| formula | system | theory | remark | theoretical median band gap Eg at Γ (band tails included) [eV] |
|---|---|---|---|---|
| amorphous phase of MgAl2O4 | sampled over 5 simulation boxes of 105 atoms | rev-vdW-DF2 on r2SCAN+rVV10 geometries | a learned potential made the glass | 3.42 |